Simulation summary

| crystal | space group | system | theory | remark | result |
|---|---|---|---|---|---|
| V7Cu | I4/mmm | - | r²SCAN | - | elastic constant C33 261.9 GPa; elastic constant C44 34.21 GPa; Poisson's ratio from the Hill-averaged bulk and shear moduli 0.388; longitudinal sound velocity vl (polycrystalline) 6.151 km s⁻¹; polycrystalline shear wave velocity 2.633 km s⁻¹; Debye temperature ΘD from the average sound velocity 376.3 K |
| 2H delafossite silver aluminate | - | under +2.4% shear between [11-20] and [1-100] | WC | doubtful | harmonic mean of the directional hole effective masses 2.246 m_0 |
| rhombohedral Ba2BiSbO6 | - | - | r²SCAN | - | harmonic mean of the directional hole effective masses 0.766 m_0 |
| Cd5Hg3S7Te | Cm | - | Stillinger-Weber (force field) | - | bulk modulus K 61 GPa |
| SnS | P63/mmc | - | rSCAN | - | near-Fermi-level density of states (DOS, window half-width ≈ 0.2 eV) 0.138 states/eV per atom |
| SmCuGe | P4/nmm | - | GGA-PBEsol | not the ground state | calculated energy gap 0.00 eV |
| Zr4N2SbS | P-6m2 | - | TM | - | near-Fermi-level density of states (DOS, window half-width ≈ 0.2 eV) 0.398 states/eV per atom |
| CoIr2Si4 | C2/m | - | SevenNet-l3i5 (machine-learned potential) | - | E_form -0.51 eV/atom |